Calculated properties

formula & system & method & work function [eV] \\
\hline
WGeSi & (100) film, about 8 Å thick, with V for the outermost Ge & PBEsol & 4.55 \\